Computed values

When Cu interstitial solute at the (10-12) TB in WC-type TaN (one impurity atom per 0.69 nm²) is calculated with RPBE (remark: not checked against measurements), the segregation energy from an interstitial site in bulk TaN (negative if bound) (most stable site) is -5.02 eV.